Computed values

compound, space group, system, theory, remark, smallest-magnitude principal component of A(²⁷Al) [MHz], intermediate-magnitude principal value of the ²⁷Al hyperfine tensor [MHz], largest-magnitude principal value of the ²⁷Al hyperfine tensor [MHz]
alpha-Al2O3, "R-3c, rhombohedral", "Hf on the Al site, charge 0, spin 1/2, about C3 symmetry, nucleus: Al with 6 O at 1.84 to 1.97 Å, 3.62 Å from the atom with the most spin, mean of 3 alike", HSE, the isotropic part lacks core polarization, 2.18, 2.50, 3.26
wurtzite AlN, "P63mc, hexagonal", "As on the Al site, charge -3, spin 1/2, about C1 symmetry, nucleus: Al with 4 N at 1.86 to 1.90 Å, 4.8 Å from the atom with the most spin", HSE, this charge is never the stable one; the isotropic part lacks core polarization, 15.1, 15.4, 19.5